First-principles data

Cs3As2F9 (P-3m1) was studied in r²SCAN, where its volume equals 21.3 Å³/atom.

Within r²SCAN, Zr2FeIn (P4/mmm) is found to have a volume of 19.5 Å³/atom.